Crystal & Case & Method & Remark & Most stable charge state for E$_{F}$ at the valence band maximum of monoclinic HfO$_{2}$ [e] & Lowest-formation-energy charge state for E$_{F}$ at the conduction band edge of m-HfO$_{2}$ [e] \\
\hline
(V_O + F) near the interface of amorphous SiO$_{2}$ with overlying monoclinic HfO$_{2}$(001) & z = 0.2 Å into m-HfO$_{2}$, with z = 0 at interface 1 & HSE06 & one site in one model; shallow levels aren't counted; the defect moves or rebonds away from this site; includes a wider rearrangement of the stack; its depth differs with its charge & 1 & -1 \\